Simulation summary

According to DD-r²SCAN, Te on O's site in alpha-Al2O3 (space group R-3c) (net spin 1 μB at charge +5 and 0 μB at charge +4, in a metastable form at charge +4) (remark: it has rearranged away from the named sites; an unsure charge correction; such values missed their lab check) has a Franck–Condon energy EFC in final charge state +5, from the ground-state geometry of initial charge state +4 of 1.39 eV, a SHR in charge state +5, from the geometry of charge state +4 of 31, an effective vibrational energy ħΩ of the charge +5 state along the +5/+4 configuration coordinate of 37 meV, a Franck–Condon energy EFC in final charge state +4, from the ground-state geometry of initial charge state +5 of 1.35 eV, a SHR in charge state +4, from the geometry of charge state +5 of 27 and an effective vibrational energy ħΩ of the charge +4 state along the +5/+4 configuration coordinate of 41 meV. At the DD-r²SCAN level, interstitial Pt in zinc-blende GaAs (space group F-43m) (net spin 1 μB at charge +1 and 0 μB at charge 0) (remark: from an extrapolated curve; such values missed their lab check) shows a Franck–Condon energy EFC in final charge state +1, from the ground-state geometry of initial charge state 0 of 0.18 eV and a SHR in charge state +1, from the geometry of charge state 0 of 18.